Computed values

Q: What does transition-state theory on HSE06-D3(BJ)//r2SCAN+rVV10 give for the reaction O-H* + Si(nPr)(OMe)3 → O-Si(nPr)(OMe)2* + MeOH (Si(nPr)(OMe)3 = trimethoxy(propyl)silane) on a-SiO2 slab with 4.1 surface OH per nm² (lateral cell area 1.45 nm², under 10 Pa of gas) (remark: r2SCAN+rVV10 missed its lab check on sticking probabilities; one patch of a glass that a learned potential made; the slab has a lower form)?
A: The Arrhenius activation energy of the surface reaction starting from the adsorbed state at 250 °C is 1.41 eV, the log10 of the rate constant from the adsorbed state in s⁻¹ at 250 °C is -1.6, the base-10 logarithm of the reverse rate coefficient in s⁻¹ at 250 °C is 0.2 and the lg of the reactive collision probability at the surface at 250 °C is -8.3.